Simulation summary

- La3Ac4Po8 in R-3m: r2SCAN+rVV10 volume per atom 40 Å³/atom
- TiSn2O4 in P42/mbc, gap: HSE06, wavelength: 248, period: 100, width: 30, height: 150: r2SCAN with the gap of HSE06, with independent particles refractive index n of the film at 248 nm 2.51, imaginary part of the film's refractive index at 248 nm 1.22
- ScSbTe3 in Pnma: r2SCAN+rVV10 heat of formation -0.8 eV per atom
- BiCuSe2 in Pnma, temperature: 600, bands: hse06, carriers: electrons, doping: 19: perturbation theory (r2SCAN) ε∞ used in AMSET 15.8